Task: estimate the rev-vdW-DF2//r2SCAN+rVV10 result for the etch step *Pd + *Cl → PdCl(g) (the Pd is an adatom, and takes Cl from the terrace) on Pd(111) with 1.0×10¹⁴ Cl/cm² on its terrace (1.05 nm² slab cell) (remark: not checked against measurements; its electronic state is in doubt).
Answer: reaction energy with the adsorbed products as the final state 0.02 eV and reaction energy to the most stable adsorbed product state found -0.12 eV